Compound  Symmetry  Case  Functional  Remark  Result
N_Al in NiAl(100) (Al-terminated, top-plane site)  -  N relaxes off the site  rev-vdW-DF2  metastable, as the impurity lies over 1 eV lower away from the site  height of N above the clean surface's top atoms -1.10 Å; displacement of N from the lattice site 1.10 Å; distance from N to the nearest Al 1.89 Å; distance from N to the nearest Ni 1.95 Å; Bader charge of N -1.39 e; largest displacement of a host atom 0.20 Å
α-quartz SiO2  P3221  C on O's site next to interstitial Cu, charge +1, spin 1, about C1 symmetry  r2SCAN on HSE06 geometries  the ground state is unsure  net spin on all the C atoms 1.12 electrons; net spin on all the Cu atoms 0.54 electrons; net spin on all the O atoms 0.29 electrons; net spin on all the Si atoms 0.06 electrons